Calculated properties

[SCAN0] In₄AgLiSe₆I₂ (space group P1) (remark: doubtful: it includes the strain energy of another functional's geometry): mixing enthalpy with respect to Cm AgIn₂Se₃I and Cm LiIn₂Se₃I = -0.445 meV per atom